Task: estimate the DFT-r2SCAN result for cubic indium arsenide (#216) (in tension along [221], other stresses relaxed).
Answer: min. In-As distance at max. stress (neighbors defined at zero strain) 2.64 angstrom and maximum In–As bond length at peak stress (bonds as defined in the unstrained crystal) 2.99 angstrom